Compound & Space group & Method & Remark & Formation energy [eV per atom] \\
\hline
WMoSTe3 & Imm2 & LDA & doubtful: it includes the strain energy of another functional's geometry & -0.32 \\
In2GaAs3 & Imm2 & MACE-MPA-0 (machine-learned potential) & - & -0.27 \\